- single F-for-O substitution in an amorphous InGaZnO4 model obtained by cooling at 270 K ps⁻¹, threefold O site in the pristine host, with Ga at 1.80 Å and In at 2.16 and 2.17 Å: HSE06 (remark: a learned potential made the glass; not checked against measurements; one site in one model) trap depth Ec − Et (+1/-1) -0.24 eV